RuTa4 [No. 87] by HSE12s -> calculated energy gap 0.00 eV
H6IrMgNa [No. 216], neutral Na-on-Mg antisite defect (Na(Mg)), cell size N_atoms = 36 by DD-r2SCANH -> calculated widest gap in the density of states around EF 3.875 eV, calculated HOMO-LUMO energy gap ΔEHL 0.000 eV, net spin magnetic moment per cell 1 μ_B, largest local spin magnetic moment μ_spin 0.086 μ_B
IrMo4RuW2 [No. 47] by vdW-DF3-opt1 -> calculated energy gap 0.00 eV
LuSn2, film with its surfaces parallel to the (001) planes, ca. 8 Å thick, outermost lutetium exchanged for scandium by DFT-LDA -> DOS within ~0.2 eV of EF 0.554 states/eV per atom
Li2TeF6 [P312] by GGA-PBEsol -> average volume per atom 12.1 A^3/atom
Ga3Ge2Y3Zn [No. 189], (10-10) surface plane, film thickness 6.1 Å by HISS -> vacuum work function 2.99 eV
Ca2SSe3Sn2 [No. 139] by WC -> average volume per atom 25.3 A^3/atom
PdPtCu2 [P4/mmm] by HSE12s -> calculated energy gap 0.00 eV
Cu2O [No. 96], (101) surface plane, film thickness 10.5 Å by r²SCAN -> avg. NN distance rNN 1.862 angstrom, z_max − z_min of the slab's atomic positions 10.11 angstrom, shortest interatomic distance 1.815 angstrom
Hf2O6PbSr [No. 38], N atom occupying an O lattice site (N(O)) (site 4 of 4), 1 in every 18 substituted by r²SCAN -> ΔE_sub 5.25 eV
B8 AlP, (10-10) surface plane, film thickness 9.3 Å by r²SCAN -> DOS within ~0.2 eV of EF 0.179 states/eV per atom
Bi3Sb5O4S8 [Imm2] by MACE-MPA-0+D3(BJ) (machine-learned potential) -> ΔHf -0.80 eV atom⁻¹